DFT results

r2SCAN meta-GGA run on Y2PtGe2 (space group C2/m) finished: plasma frequency = 2.68 eV, rms Fermi velocity = 3.24 ×10⁵ m/s, resistivity times mean free path = 26.0 ×10⁻¹⁶ Ω m², lowest plasma frequency = 2.31 eV, highest plasma frequency = 2.92 eV, resistivity times mean free path along best axis = 22.6 ×10⁻¹⁶ Ω m²
r2SCAN meta-GGA run on Ni3La2Ge5 (space group Ibam) finished: plasma frequency = 3.18 eV, rms Fermi velocity = 4.47 ×10⁵ m/s, resistivity times mean free path = 23.4 ×10⁻¹⁶ Ω m², lowest plasma frequency = 2.33 eV, highest plasma frequency = 3.75 eV, resistivity times mean free path along best axis = 17.2 ×10⁻¹⁶ Ω m²
r2SCAN meta-GGA run on BiTiSb (space group Ima2) finished: plasma frequency = 1.80 eV, rms Fermi velocity = 3.48 ×10⁵ m/s, resistivity times mean free path = 56.7 ×10⁻¹⁶ Ω m², lowest plasma frequency = 1.61 eV, highest plasma frequency = 2.11 eV, resistivity times mean free path along best axis = 40.6 ×10⁻¹⁶ Ω m²
r2SCAN meta-GGA run on BiPt6Sc12 (space group Im-3) finished: plasma frequency = 1.61 eV, rms Fermi velocity = 2.17 ×10⁵ m/s, resistivity times mean free path = 46.3 ×10⁻¹⁶ Ω m²
r2SCAN meta-GGA run on FeCo2Pt9 (space group P4/mmm) finished: plasma frequency = 5.64 eV, rms Fermi velocity = 4.92 ×10⁵ m/s, resistivity times mean free path = 8.99 ×10⁻¹⁶ Ω m², lowest plasma frequency = 5.33 eV, highest plasma frequency = 5.78 eV, resistivity times mean free path along best axis = 8.50 ×10⁻¹⁶ Ω m²
r2SCAN meta-GGA run on Ga4Pd3RhY2 (space group P-4m2) finished: plasma frequency = 4.75 eV, rms Fermi velocity = 5.06 ×10⁵ m/s, resistivity times mean free path = 12.4 ×10⁻¹⁶ Ω m², lowest plasma frequency = 3.96 eV, highest plasma frequency = 5.10 eV, resistivity times mean free path along best axis = 10.6 ×10⁻¹⁶ Ω m²
r2SCAN meta-GGA run on Zn6RhNiSr2 (space group Fm-3m) finished: plasma frequency = 3.71 eV, rms Fermi velocity = 6.13 ×10⁵ m/s, resistivity times mean free path = 24.5 ×10⁻¹⁶ Ω m²
r2SCAN meta-GGA run on Ca2Mg6Sn3 (space group P-62m) finished: plasma frequency = 2.56 eV, rms Fermi velocity = 4.98 ×10⁵ m/s, resistivity times mean free path = 39.8 ×10⁻¹⁶ Ω m², lowest plasma frequency = 1.95 eV, highest plasma frequency = 3.46 eV, resistivity times mean free path along best axis = 23.4 ×10⁻¹⁶ Ω m²
r2SCAN meta-GGA run on PtY4TeS2 (space group P2/m) finished: plasma frequency = 2.94 eV, rms Fermi velocity = 3.62 ×10⁵ m/s, resistivity times mean free path = 21.9 ×10⁻¹⁶ Ω m², lowest plasma frequency = 2.51 eV, highest plasma frequency = 3.20 eV, resistivity times mean free path along best axis = 19.2 ×10⁻¹⁶ Ω m²
r2SCAN meta-GGA run on Mn2Pd6Pt (space group C2/m) finished: plasma frequency = 3.38 eV, rms Fermi velocity = 2.57 ×10⁵ m/s, resistivity times mean free path = 13.7 ×10⁻¹⁶ Ω m², lowest plasma frequency = 3.05 eV, highest plasma frequency = 3.58 eV, resistivity times mean free path along best axis = 12.3 ×10⁻¹⁶ Ω m²
r²SCAN+rVV10 run on BiAgCa (space group P6_3/mmc) finished: plasma frequency = 0.78 eV, rms Fermi velocity = 3.82 ×10⁵ m/s, resistivity times mean free path = 350 ×10⁻¹⁶ Ω m², lowest plasma frequency = 0.44 eV, highest plasma frequency = 0.90 eV, resistivity times mean free path along best axis = 272 ×10⁻¹⁶ Ω m²
r2SCAN meta-GGA run on CuPd3Ge2 (space group Ibam) finished: plasma frequency = 5.13 eV, rms Fermi velocity = 5.74 ×10⁵ m/s, resistivity times mean free path = 11.5 ×10⁻¹⁶ Ω m², lowest plasma frequency = 4.48 eV, highest plasma frequency = 5.70 eV, resistivity times mean free path along best axis = 10.1 ×10⁻¹⁶ Ω m²
r2SCAN meta-GGA run on Zn4Fe (space group I4/m) finished: plasma frequency = 4.28 eV, rms Fermi velocity = 4.96 ×10⁵ m/s, resistivity times mean free path = 14.5 ×10⁻¹⁶ Ω m², lowest plasma frequency = 4.01 eV, highest plasma frequency = 4.77 eV, resistivity times mean free path along best axis = 11.8 ×10⁻¹⁶ Ω m²
r²SCAN+U run on Os2NiCaO8 (space group Cmmm) finished: plasma frequency = 2.12 eV, rms Fermi velocity = 2.75 ×10⁵ m/s, resistivity times mean free path = 33.3 ×10⁻¹⁶ Ω m², lowest plasma frequency = 0.71 eV, highest plasma frequency = 3.00 eV, resistivity times mean free path along best axis = 19.8 ×10⁻¹⁶ Ω m²
r2SCAN meta-GGA run on SnAlBa (space group P-6m2) finished: plasma frequency = 3.38 eV, rms Fermi velocity = 5.67 ×10⁵ m/s, resistivity times mean free path = 24.9 ×10⁻¹⁶ Ω m², lowest plasma frequency = 2.33 eV, highest plasma frequency = 3.80 eV, resistivity times mean free path along best axis = 20.1 ×10⁻¹⁶ Ω m²
r2SCAN meta-GGA run on Th6Mn23-type Fe23Y6 finished: plasma frequency = 2.42 eV, rms Fermi velocity = 3.14 ×10⁵ m/s, resistivity times mean free path = 33.8 ×10⁻¹⁶ Ω m², spin polarisation of current = 85 %
r2SCAN meta-GGA run on ZnFe4Zr (space group F-43m) finished: plasma frequency = 3.46 eV, rms Fermi velocity = 2.12 ×10⁵ m/s, resistivity times mean free path = 11.4 ×10⁻¹⁶ Ω m², spin polarisation of current = 34 %
r2SCAN meta-GGA run on Ga12MgSc3 (space group P4/mmm) finished: plasma frequency = 6.07 eV, rms Fermi velocity = 7.67 ×10⁵ m/s, resistivity times mean free path = 11.3 ×10⁻¹⁶ Ω m², lowest plasma frequency = 5.77 eV, highest plasma frequency = 6.21 eV, resistivity times mean free path along best axis = 11.0 ×10⁻¹⁶ Ω m²
r2SCAN meta-GGA run on GaMg2Sc (space group P4/mmm) finished: plasma frequency = 4.98 eV, rms Fermi velocity = 6.39 ×10⁵ m/s, resistivity times mean free path = 13.6 ×10⁻¹⁶ Ω m², lowest plasma frequency = 4.33 eV, highest plasma frequency = 5.28 eV, resistivity times mean free path along best axis = 12.2 ×10⁻¹⁶ Ω m²
r2SCAN meta-GGA run on ZnIr5Mg6 (space group Cmmm) finished: plasma frequency = 4.98 eV, rms Fermi velocity = 5.93 ×10⁵ m/s, resistivity times mean free path = 13.3 ×10⁻¹⁶ Ω m², lowest plasma frequency = 4.26 eV, highest plasma frequency = 5.52 eV, resistivity times mean free path along best axis = 11.4 ×10⁻¹⁶ Ω m²
r2SCAN meta-GGA run on Al2Rh2Sr (space group P4/nmm) finished: plasma frequency = 3.50 eV, rms Fermi velocity = 4.66 ×10⁵ m/s, resistivity times mean free path = 20.2 ×10⁻¹⁶ Ω m², lowest plasma frequency = 2.15 eV, highest plasma frequency = 4.01 eV, resistivity times mean free path along best axis = 15.7 ×10⁻¹⁶ Ω m²
r²SCAN+rVV10 run on CuY4Te2Se (space group P2/m) finished: plasma frequency = 2.59 eV, rms Fermi velocity = 3.27 ×10⁵ m/s, resistivity times mean free path = 26.5 ×10⁻¹⁶ Ω m², lowest plasma frequency = 2.21 eV, highest plasma frequency = 2.82 eV, resistivity times mean free path along best axis = 22.7 ×10⁻¹⁶ Ω m²
r2SCAN meta-GGA run on Pb2NaRb3F9 (space group P-3m1) finished: plasma frequency = 1.25 eV, rms Fermi velocity = 2.29 ×10⁵ m/s, resistivity times mean free path = 73.4 ×10⁻¹⁶ Ω m², lowest plasma frequency = 0.36 eV, highest plasma frequency = 1.51 eV, resistivity times mean free path along best axis = 50.5 ×10⁻¹⁶ Ω m²
r2SCAN meta-GGA run on SnPdIrMg (space group F-43m) finished: plasma frequency = 6.45 eV, rms Fermi velocity = 7.50 ×10⁵ m/s, resistivity times mean free path = 9.59 ×10⁻¹⁶ Ω m²
r2SCAN meta-GGA run on HfZrAs (space group P-62m) finished: plasma frequency = 2.28 eV, rms Fermi velocity = 3.04 ×10⁵ m/s, resistivity times mean free path = 30.7 ×10⁻¹⁶ Ω m², lowest plasma frequency = 1.89 eV, highest plasma frequency = 2.45 eV, resistivity times mean free path along best axis = 27.0 ×10⁻¹⁶ Ω m²
r2SCAN meta-GGA run on WNb7 (space group I4/mmm) finished: plasma frequency = 7.64 eV, rms Fermi velocity = 5.78 ×10⁵ m/s, resistivity times mean free path = 5.21 ×10⁻¹⁶ Ω m², lowest plasma frequency = 6.94 eV, highest plasma frequency = 7.97 eV, resistivity times mean free path along best axis = 4.72 ×10⁻¹⁶ Ω m²
r2SCAN meta-GGA run on Mn2ZrGe2 (space group I4/mmm) finished: plasma frequency = 4.02 eV, rms Fermi velocity = 4.56 ×10⁵ m/s, resistivity times mean free path = 15.1 ×10⁻¹⁶ Ω m², lowest plasma frequency = 3.72 eV, highest plasma frequency = 4.57 eV, resistivity times mean free path along best axis = 13.2 ×10⁻¹⁶ Ω m²
r²SCAN+rVV10 run on PdSn4As2 (space group C2/m) finished: plasma frequency = 4.51 eV, rms Fermi velocity = 9.07 ×10⁵ m/s, resistivity times mean free path = 23.6 ×10⁻¹⁶ Ω m², lowest plasma frequency = 1.75 eV, highest plasma frequency = 5.93 eV, resistivity times mean free path along best axis = 13.9 ×10⁻¹⁶ Ω m²
r2SCAN meta-GGA run on Ga4YCa3 (space group P4/mmm) finished: plasma frequency = 5.24 eV, rms Fermi velocity = 7.21 ×10⁵ m/s, resistivity times mean free path = 14.1 ×10⁻¹⁶ Ω m², lowest plasma frequency = 5.16 eV, highest plasma frequency = 5.28 eV, resistivity times mean free path along best axis = 14.0 ×10⁻¹⁶ Ω m²
r²SCAN+rVV10 run on LaSn3S6 (space group P21/m) finished: plasma frequency = 1.40 eV, rms Fermi velocity = 2.11 ×10⁵ m/s, resistivity times mean free path = 58.6 ×10⁻¹⁶ Ω m², lowest plasma frequency = 0.92 eV, highest plasma frequency = 1.75 eV, resistivity times mean free path along best axis = 41.3 ×10⁻¹⁶ Ω m²
r²SCAN+rVV10 run on Al2Ce3I2 (space group C2/m) finished: plasma frequency = 1.29 eV, rms Fermi velocity = 2.04 ×10⁵ m/s, resistivity times mean free path = 67.7 ×10⁻¹⁶ Ω m², lowest plasma frequency = 0.71 eV, highest plasma frequency = 1.91 eV, resistivity times mean free path along best axis = 32.8 ×10⁻¹⁶ Ω m²
r2SCAN meta-GGA run on PtPd12Mg3 (space group P4/mmm) finished: plasma frequency = 4.43 eV, rms Fermi velocity = 3.07 ×10⁵ m/s, resistivity times mean free path = 9.90 ×10⁻¹⁶ Ω m², lowest plasma frequency = 3.70 eV, highest plasma frequency = 4.75 eV, resistivity times mean free path along best axis = 9.02 ×10⁻¹⁶ Ω m²